Calculated properties

When the PH₃⁺ + Al + 2e⁻ fragmentation channel of gas-phase Al(PH₃) under electron ionization is calculated with PBE0-D3(BJ)//ωB97X-D3(BJ) (remark: not checked against measurements), the thermochemical threshold energy at 0 K is 10.17 eV.
We ran B2GP-PLYP-D3(BJ)//ωB97X-D3(BJ) on the gas-phase dissociative ionization e⁻ + GeMe4 → GeMe3 + CH3⁺ + 2 e⁻ (remark: not checked against measurements) and found that its thermochemical threshold energy at 0 K is 13.17 eV.
We ran CCSD(T)//ωB97X-D3(BJ) on the gas-phase dissociative ionization e⁻ + SnMeCl3 → SnCl3 + CH3⁺ + 2 e⁻ (remark: not checked against measurements) and found that its thermochemical threshold energy at 0 K is 12.77 eV.
We ran CCSD(T)//ωB97X-D3(BJ) on the gas-phase ion-pair formation e⁻ + LiI → Li⁺ + I⁻ + e⁻ (remark: not checked against measurements) and found that its thermochemical threshold energy at 0 K is 5.93 eV.
When the NbOCl + Cl⁻ channel of DEA to gaseous NbOCl₂ is calculated with CCSD(T)//ωB97X-D3(BJ) (remark: not checked against measurements; some of this molecule's thresholds have a large triples correction), the thermochemical threshold energy at 0 K is 1.38 eV.
We ran r2SCAN-D4//ωB97X-D3(BJ) on the gas-phase dissociative electron attachment e⁻ + HfCp2(OMe) → HfCp(OMe) + Cp⁻ (remark: not checked against measurements) and found that its thermochemical threshold energy at 0 K is 2.68 eV.
We ran r2SCAN-D4//ωB97X-D3(BJ) on the gas-phase dissociative ionization e⁻ + Mo(EtCp)H2 → Mo(EtCp)H + H⁺ + 2 e⁻ (remark: not checked against measurements; a ground state's spin is unsure) and found that its thermochemical threshold energy at 0 K is 16.46 eV.
When the gas-phase dissociative ionization e⁻ + WCl5(NHMe) → WCl5⁺ + NHMe + 2 e⁻ is calculated with PBE0-D3(BJ)//ωB97X-D3(BJ) (remark: not checked against measurements), the thermochemical threshold energy at 0 K is 10.74 eV.
When the gas-phase dissociative ionization e⁻ + CoCp → Co⁺ + Cp + 2 e⁻ is calculated with CCSD(T)//ωB97X-D3(BJ) (remark: not checked against measurements; a large triples correction), the thermochemical threshold energy at 0 K is 10.88 eV.
When the Br⁻ + CF₃⁺ ion-pair channel of gas-phase CF₃Br under electron impact is calculated with ωB97M-V//ωB97X-D3(BJ) (remark: not checked against measurements), the thermochemical threshold energy at 0 K is 8.66 eV.
We ran ωB97M-V//ωB97X-D3(BJ) on the gas-phase dissociative electron attachment e⁻ + LaCl2(OiPr) → LaCl(OiPr) + Cl⁻ (remark: not checked against measurements) and found that its thermochemical threshold energy at 0 K is 1.79 eV.
When the gas-phase dissociative ionization e⁻ + P(OMe) → P⁺ + OCH3 + 2 e⁻ is calculated with CCSD(T)//ωB97X-D3(BJ) (remark: not checked against measurements), the thermochemical threshold energy at 0 K is 13.68 eV.